α-AlF3(01-12) plus one AlF3 unit, reaction Al(dmae)3* → Al(dmae)3(g) (dmae = 2-dimethylaminoethoxide) at the added Al atom (originally bonded to 5 F), 1.92 nm² cell
functional: ωB97M-V//r²SCAN+rVV10
remark: not checked against measurements
energy change on desorption of the etch product: 5.18 eV

chlorinated (-111) facet of m-HfO2 carrying 9.2 Cl per square nanometre, reaction Hf(CNCH3)2* + 4 Cl* → Hf vacancy + HfCl4(CNCH3)2(g) at a top Hf atom (originally bonded to 4 O and 3 Cl), 1.31 nm² cell
functional: r²SCAN+rVV10
remark: not checked against measurements; a state may be metastable; includes the strain of a crowded layer; may include a rearrangement of the surface
energy change on desorption of the etch product: 2.19 eV

5-coordinated surface site of GaF3 (01-12), reaction Ga(NH2)3* → Ga vacancy + Ga(NH2)3(g) at a top Ga atom (originally bonded to 5 F), 2.01 nm² cell
functional: ωB97M-V//r²SCAN+rVV10
remark: not checked against measurements
energy change on desorption of the etch product: 5.97 eV

amorphous HfOF2, reaction Hf(NMe2)* + 3 F* → Hf vacancy + HfF3(NMe2)(g) at a top Hf atom (originally bonded to 6 F), 1.39 nm² cell
functional: rev-vdW-DF2//r²SCAN+rVV10
remark: not checked against measurements; one site of one small amorphous model
energy change on desorption of the etch product: 2.45 eV

F-covered monoclinic HfO2(-111), 18.3 F atoms/nm², reaction Hf(NMe2)3* + F* → Hf vacancy + HfF(NMe2)3(g) at a top Hf atom (originally bonded to 6 F; already out on the surface, 6.3 Å from its lattice site), in a rebuilt form of the surface, 1.31 nm² cell
functional: RPBE//r²SCAN+rVV10
remark: not checked against measurements; the last uptake includes an O atom's return to its site; the surface has many rebuilt forms, and lower ones may exist; the surface is metastable, as it has a lower form
energy change on desorption of the etch product: 0.53 eV

pristine CuO(111) surface, reaction CuCl2(PMe3)2* + 2 H* (on O) → Cu vacancy holding 2 H + CuCl2(PMe3)2(g) at a top Cu atom (originally bonded to 3 O), 1.39 nm² cell
functional: r²SCAN+rVV10
remark: not checked against measurements; a state is an ion pair, not a neutral adsorbed molecule; a state may be metastable; an electron also moves, which the equation doesn't show; another spin state is close in energy; r2SCAN+rVV10 distorts this crystal's cell
energy change on desorption of the etch product: 2.52 eV

SrF2(111), reaction Sr(NH2)* + F* → Sr vacancy + SrF(NH2)(g) at a top Sr atom (originally bonded to 7 F), 1.29 nm² cell
functional: rev-vdW-DF2//r²SCAN+rVV10
remark: not checked against measurements
energy change on desorption of the etch product: 5.88 eV

HfF4(100) + 1 HfF4 unit, reaction Hf(CO)2* + 4 F* → HfF4(CO)2(g) at the added Hf atom (originally bonded to 6 F), 1.52 nm² cell
functional: rev-vdW-DF2//r²SCAN+rVV10
remark: not checked against measurements
energy change on desorption of the etch product: 1.62 eV

fluorine-passivated α-Al2O3(0001) with 10.2 fluorine atoms per nm², reaction Al(N2H4)2* + 3 F* → Al vacancy + AlF3(N2H4)2(g) at a top Al atom (originally bonded to 3 F and 3 O), in a rebuilt form of the surface, 1.37 nm² cell
functional: r²SCAN+rVV10
remark: not checked against measurements; a state may be metastable; the surface has many rebuilt forms, and lower ones may exist
energy change on desorption of the etch product: 6.07 eV

bare MgO(100), reaction MgCl2(CH3CN)* + 2 H* (on O) → Mg vacancy holding 2 H + MgCl2(CH3CN)(g) at a top Mg atom (originally bonded to 5 O), 1.41 nm² cell
functional: rev-vdW-DF2//r²SCAN+rVV10
remark: not checked against measurements; a state may be metastable
energy change on desorption of the etch product: 2.32 eV

amorphous ZrF4, reaction Zr(TMEDA)* + 4 F* → Zr vacancy + ZrF4(TMEDA)(g) (TMEDA = tetramethylethylenediamine) at a top Zr atom (originally bonded to 6 F), 1.39 nm² cell
functional: RPBE//r²SCAN+rVV10
remark: not checked against measurements; one site of one small amorphous model
energy change on desorption of the etch product: 0.42 eV

(100) facet of δ-ZnCl2, reaction Zn(tfac)2* → Zn vacancy + Zn(tfac)2(g) (tfac = trifluoroacetylacetonate) at a top Zn atom (originally bonded to 4 Cl), 1.82 nm² cell
functional: RPBE//r²SCAN+rVV10
remark: not checked against measurements; a state may be metastable
energy change on desorption of the etch product: -0.82 eV

ZnF2(101), reaction Zn(acac)* + F* → Zn vacancy + ZnF(acac)(g) at a top Zn atom (originally bonded to 5 F), 1.32 nm² cell
functional: rev-vdW-DF2//r²SCAN+rVV10
remark: not checked against measurements
energy change on desorption of the etch product: 2.99 eV

NiCl2(10-14), reaction Ni(acnac)2* → Ni vacancy + Ni(acnac)2(g) (acnac = 4-iminopent-2-en-2-olate) at a top Ni atom (originally bonded to 5 Cl), 1.44 nm² cell
functional: HSE06-D3(BJ)//r²SCAN+rVV10
remark: not checked against measurements
energy change on desorption of the etch product: 2.20 eV

CdF2(111), reaction Cd(py)* + 2 F* → Cd vacancy + CdF2(py)(g) (py = pyridine) at a top Cd atom (originally bonded to 7 F), 1.50 nm² cell
functional: RPBE//r²SCAN+rVV10
remark: not checked against measurements
energy change on desorption of the etch product: 2.05 eV

SnF4(001), reaction Sn(C2H5)2* + 2 F* → Sn vacancy + SnF2(C2H5)2(g) at a top Sn atom (originally bonded to 6 F), 1.65 nm² cell
functional: r²SCAN+rVV10
remark: not checked against measurements; a state may be metastable
energy change on desorption of the etch product: 3.71 eV